Crystal  Space group  System  Method  Remark  Result
Co2In2Pd3  #12  -3% biaxial strain in the (100) plane  DFT-PBEsol  doubtful: the average over energy may be far from the value at the Fermi level itself, and can even change the other way  density of states within about 0.2 eV of the Fermi level 0.842 states/eV per atom
AsF5Fr2O  #107  -1.6% uniaxial strain along [110]  r²SCAN+D4  doubtful  hole mass (harmonic mean over directions) 2.604 m_e
Fe2RuSe9Sr3  #164  -  DFT-r2SCAN  -  density of states within about 0.4 eV of the Fermi level 0.688 states/eV per atom; spin polarisation near the Fermi level -36.18 %; largest spin moment on one atom 3.368 μB
AgI3  #166  -  DFT-HSE06  -  volume 40.7 Å³/atom